Simulation summary

Task: estimate the ωB97X-D3(BJ) result for the gas-phase abstraction SiH(N(CH3)2)3 + Br → Si(N(CH3)2)3 + HBr.
Answer: Br-H bond length in the second product (bond formed by the reaction) 1.42 angstrom, Mayer bond index for the Br-H bond formed in the second product 0.99 and Hirshfeld atomic charge of Br in the second reaction product -0.10 e

Task: estimate the ωB97X-D3(BJ) result for the gas-phase oxidative addition Ru(PhEt) + HBr → RuH(PhEt)Br (PhEt: ethylbenzene).
Answer: reacting Br-H bond distance in reactant 2 1.42 angstrom, Mayer bond order in reactant 2 of the Br–H bond involved in the reaction 0.99 and Hirshfeld charge on Br in the second reactant -0.10 e

Q: What does ωB97X-D3(BJ) give for the reactant complex of the gas-phase oxidative addition Pt(CH3)2(CO) + HBr → PtH(CH3)2Br(CO) (singlet)?
A: The Br–H distance (bond broken in the reaction) is 1.43 angstrom, the Br-H Mayer bond order (bond broken by the reaction) is 0.95, the platinum–bromine distance for the bond that the reaction forms is 2.60 angstrom, the MBO of the Pt–Br bond that forms in the reaction is 0.31, the platinum–hydrogen distance for the bond that the reaction forms is 3.10 angstrom and the MBO of the Pt–H bond that forms in the reaction is 0.00.